DFT results

[GGA-PBEsol] Cu [Fm-3m], solute Zn on the (111) surface, unreconstructed, with the A step (close-packed, with a square microfacet), on the vicinal (557) surface with terraces 12.4 Å wide, one Zn per 7.6 Å of step, with Zn in place of a top-layer Cu atom in the terrace's middle: height above the unrelaxed terrace = 0.10 Å, shortest Zn-Cu distance = 2.52 Å
[GGA-PBEsol] RuAl [Pm-3m], adsorbed atomic H on the (110) surface, unreconstructed, with the step along [1-11], on the vicinal (5 4 -1) surface with terraces 10.9 Å wide, one H per 10.3 Å of step, with H in the terrace's middle, bonded to 2 Ru of the terrace: height above the unrelaxed terrace = 0.95 Å, shortest H-Ru distance (the lower of its 2 distinct values) = 1.79 Å, shortest H-Ru distance (the higher of its 2 distinct values) = 1.80 Å
[GGA-PBEsol] Al [Fm-3m], adsorbed atomic H on the (111) surface, unreconstructed, with the B step (close-packed, with a triangular microfacet), on the vicinal (332) surface with terraces 13.1 Å wide, one H per 8.5 Å of step, with H in the terrace's middle, in an hcp hollow, bonded to 3 Al of the terrace: height above the unrelaxed terrace = 1.12 Å, shortest H-Al distance = 1.91 Å